{"formula": "gas-phase dissociative ionization e⁻ + RuCpEt(CO) → RuEt(CO) + Cp⁺ + 2 e⁻", "xc": "r2SCAN-D4//ωB97X-D3(BJ)", "remark": "not checked against measurements", "thermochemical reaction threshold ΔE(0 K) [eV]": 12.18}